r2SCAN shifted to the HSE06 gap predicts that LiMnIrO6 [C2, No. 5] has a calculated onset above band gap of 0.04 eV, an onset of direct absorption at 10 per μm of 0.87 eV, a direct absorption at 589 nm of 29 per μm and an efficiency of an ideal solar cell 0.5 μm thick by direct absorption of 25.1 %. r2SCAN+rVV10 shifted to the HSE06 gap predicts that SrPdCl6 [R-3m, No. 166] has a calculated onset above band gap of 0.39 eV, an onset of direct absorption at 10 per μm of 2.29 eV, a direct absorption at 589 nm of 0.62 per μm and an efficiency of an ideal solar cell 0.5 μm thick by direct absorption of 17.0 %. r2SCAN shifted to the HSE06 gap predicts that Na2CaNbF8 [I-4m2] has a calculated onset above band gap of 0.10 eV, an onset of direct absorption at 10 per μm of 6.92 eV, a direct absorption at 589 nm of 0.00 per μm and an efficiency of an ideal solar cell 0.5 μm thick by direct absorption of 3.0 %. r2SCAN+rVV10 shifted to the HSE06 gap predicts that K4Na2BiP [P-6m2, No. 187] has a calculated onset above band gap of 0.37 eV, an onset of direct absorption at 10 per μm of 1.96 eV, a direct absorption at 589 nm of 17 per μm and an efficiency of an ideal solar cell 0.5 μm thick by direct absorption of 12.6 %. r2SCAN shifted to the HSE06 gap gives K(O2)4 [P1] a calculated onset above band gap of 0.00 eV, an onset of direct absorption at 10 per μm of 0.95 eV, a direct absorption at 589 nm of 0.27 per μm and an efficiency of an ideal solar cell 0.5 μm thick by direct absorption of 25.1 %. r2SCAN+rVV10 shifted to the HSE06 gap predicts that TlPdAuCl6 [Cm, No. 8] has a calculated onset above band gap of 0.02 eV, an onset of direct absorption at 10 per μm of 1.44 eV, a direct absorption at 589 nm of 4.7 per μm and an efficiency of an ideal solar cell 0.5 μm thick by direct absorption of 32.0 %. r2SCAN+rVV10 shifted to the HSE06 gap gives C22H24N2O8 [P-1, No. 2] a calculated onset above band gap of 0.00 eV, an onset of direct absorption at 10 per μm of 2.75 eV, a direct absorption at 589 nm of 0.00 per μm and an efficiency of an ideal solar cell 0.5 μm thick by direct absorption of 7.7 %. r2SCAN+rVV10 shifted to the HSE06 gap predicts that Ba3Sc2S6 [I4/mmm] has a calculated onset above band gap of 0.91 eV, an onset of direct absorption at 10 per μm of 3.27 eV, a direct absorption at 589 nm of 0.00 per μm and an efficiency of an ideal solar cell 0.5 μm thick by direct absorption of 5.0 %. r2SCAN+rVV10 shifted to the HSE06 gap gives TlUSeS2 [Pmmn, No. 59] a calculated onset above band gap of 0.00 eV, an onset of direct absorption at 10 per μm of 1.34 eV, a direct absorption at 589 nm of 27 per μm and an efficiency of an ideal solar cell 0.5 μm thick by direct absorption of 16.3 %. r2SCAN shifted to the HSE06 gap predicts that BaAu2O2 [I41/amd, No. 141] has a calculated onset above band gap of 0.07 eV, an onset of direct absorption at 10 per μm of 3.27 eV, a direct absorption at 589 nm of 0.00 per μm and an efficiency of an ideal solar cell 0.5 μm thick by direct absorption of 8.5 %. r2SCAN+rVV10 shifted to the HSE06 gap predicts that Ag2SnTe2S [Cmc21, No. 36] has a calculated onset above band gap of 0.14 eV, an onset of direct absorption at 10 per μm of 1.34 eV, a direct absorption at 589 nm of 16 per μm and an efficiency of an ideal solar cell 0.5 μm thick by direct absorption of 17.2 %. r2SCAN shifted to the HSE06 gap predicts that Mg2CdP2 [P3m1, No. 156] has a calculated onset above band gap of 0.43 eV, an onset of direct absorption at 10 per μm of 2.67 eV, a direct absorption at 589 nm of 2.9 per μm and an efficiency of an ideal solar cell 0.5 μm thick by direct absorption of 19.5 %. r2SCAN+rVV10 shifted to the HSE06 gap gives NbSe2Cl2 [P-1] a calculated onset above band gap of 0.09 eV, an onset of direct absorption at 10 per μm of 3.32 eV, a direct absorption at 589 nm of 2.0 per μm and an efficiency of an ideal solar cell 0.5 μm thick by direct absorption of 19.8 %. r2SCAN+rVV10 shifted to the HSE06 gap gives Ag6TaVSe8 [P-4m2, No. 115] a calculated onset above band gap of 0.28 eV, an onset of direct absorption at 10 per μm of 2.39 eV, a direct absorption at 589 nm of 2.8 per μm and an efficiency of an ideal solar cell 0.5 μm thick by direct absorption of 19.8 %. r2SCAN+U shifted to the HSE06 gap gives Tl2Nb6VCl18 [R-3, No. 148] a calculated onset above band gap of 0.08 eV, an onset of direct absorption at 10 per μm of 1.47 eV, a direct absorption at 589 nm of 2.0 per μm and an efficiency of an ideal solar cell 0.5 μm thick by direct absorption of 26.2 %. r2SCAN+rVV10 shifted to the HSE06 gap predicts that CsScV2S7 [C2, No. 5] has a calculated onset above band gap of 0.28 eV, an onset of direct absorption at 10 per μm of 2.54 eV, a direct absorption at 589 nm of 0.00 per μm and an efficiency of an ideal solar cell 0.5 μm thick by direct absorption of 12.7 %. r2SCAN shifted to the HSE06 gap gives Rb2HgPb [Cmcm] a calculated onset above band gap of 0.19 eV, an onset of direct absorption at 10 per μm of 1.37 eV, a direct absorption at 589 nm of 85 per μm and an efficiency of an ideal solar cell 0.5 μm thick by direct absorption of 11.9 %. r2SCAN+rVV10 shifted to the HSE06 gap predicts that Ba2Ag2Te3 [C2/m, No. 12] has a calculated onset above band gap of 0.25 eV, an onset of direct absorption at 10 per μm of 2.75 eV, a direct absorption at 589 nm of 0.20 per μm and an efficiency of an ideal solar cell 0.5 μm thick by direct absorption of 16.4 %. r2SCAN+rVV10 shifted to the HSE06 gap gives C4H14MnN8O6 [P-1, No. 2] a calculated onset above band gap of 0.04 eV, an onset of direct absorption at 10 per μm of 3.72 eV, a direct absorption at 589 nm of 0.00 per μm and an efficiency of an ideal solar cell 0.5 μm thick by direct absorption of 9.9 %. r2SCAN+U shifted to the HSE06 gap gives Ba2TiMoO6 [I4/mmm, No. 139] a calculated onset above band gap of 1.92 eV, an onset of direct absorption at 10 per μm of 2.46 eV, a direct absorption at 589 nm of 0.11 per μm and an efficiency of an ideal solar cell 0.5 μm thick by direct absorption of 1.9 %. r2SCAN+U shifted to the HSE06 gap gives NiCoTeO6 [P42nm, No. 102] a calculated onset above band gap of 0.20 eV, an onset of direct absorption at 10 per μm of 1.03 eV, a direct absorption at 589 nm of 48 per μm and an efficiency of an ideal solar cell 0.5 μm thick by direct absorption of 21.9 %. r2SCAN shifted to the HSE06 gap gives Ca2ThNpN4 [P2/m, No. 10] a calculated onset above band gap of 0.01 eV, an onset of direct absorption at 10 per μm of 1.88 eV, a direct absorption at 589 nm of 13 per μm and an efficiency of an ideal solar cell 0.5 μm thick by direct absorption of 32.7 %. r2SCAN+rVV10 shifted to the HSE06 gap gives Tl2Ce2US6 [C2/m, No. 12] a calculated onset above band gap of 0.00 eV, an onset of direct absorption at 10 per μm of 2.53 eV, a direct absorption at 589 nm of 0.00 per μm and an efficiency of an ideal solar cell 0.5 μm thick by direct absorption of 7.1 %. r2SCAN shifted to the HSE06 gap predicts that V3S5 [P1, No. 1] has a calculated onset above band gap of 0.01 eV, an onset of direct absorption at 10 per μm of 0.79 eV, a direct absorption at 589 nm of 29 per μm and an efficiency of an ideal solar cell 0.5 μm thick by direct absorption of 24.4 %. r2SCAN+U shifted to the HSE06 gap gives NaCuCrCl6 [C2, No. 5] a calculated onset above band gap of 0.44 eV, an onset of direct absorption at 10 per μm of 3.80 eV, a direct absorption at 589 nm of 0.00 per μm and an efficiency of an ideal solar cell 0.5 μm thick by direct absorption of 4.2 %. r2SCAN+rVV10 shifted to the HSE06 gap gives ScAlTe3 [Ama2, No. 40] a calculated onset above band gap of 0.25 eV, an onset of direct absorption at 10 per μm of 2.25 eV, a direct absorption at 589 nm of 6.4 per μm and an efficiency of an ideal solar cell 0.5 μm thick by direct absorption of 24.0 %. r2SCAN shifted to the HSE06 gap predicts that Na3CrNp2N6 [C2/m] has a calculated onset above band gap of 0.38 eV, an onset of direct absorption at 10 per μm of 2.04 eV, a direct absorption at 589 nm of 13 per μm and an efficiency of an ideal solar cell 0.5 μm thick by direct absorption of 19.2 %. r2SCAN+rVV10 shifted to the HSE06 gap gives BaCuPuTe3 [Cmcm] a calculated onset above band gap of 0.18 eV, an onset of direct absorption at 10 per μm of 1.52 eV, a direct absorption at 589 nm of 9.3 per μm and an efficiency of an ideal solar cell 0.5 μm thick by direct absorption of 27.4 %. r2SCAN+rVV10 shifted to the HSE06 gap predicts that ordered Hg0.5Cd0.5Se [I-42d, No. 122] has a calculated onset above band gap of 0.02 eV, an onset of direct absorption at 10 per μm of 2.09 eV, a direct absorption at 589 nm of 10 per μm and an efficiency of an ideal solar cell 0.5 μm thick by direct absorption of 21.6 %. r2SCAN+rVV10 shifted to the HSE06 gap predicts that Cs2LiMnS4 [Fddd, No. 70] has a calculated onset above band gap of 0.03 eV, an onset of direct absorption at 10 per μm of 2.00 eV, a direct absorption at 589 nm of 12 per μm and an efficiency of an ideal solar cell 0.5 μm thick by direct absorption of 24.0 %. r2SCAN+rVV10 shifted to the HSE06 gap gives La3AlCrSe7 [P1, No. 1] a calculated onset above band gap of 0.07 eV, an onset of direct absorption at 10 per μm of 1.88 eV, a direct absorption at 589 nm of 0.062 per μm and an efficiency of an ideal solar cell 0.5 μm thick by direct absorption of 16.4 %. r2SCAN+rVV10 shifted to the HSE06 gap gives SrAgSbSe3 [P21/m, No. 11] a calculated onset above band gap of 0.23 eV, an onset of direct absorption at 10 per μm of 2.24 eV, a direct absorption at 589 nm of 4.1 per μm and an efficiency of an ideal solar cell 0.5 μm thick by direct absorption of 24.3 %.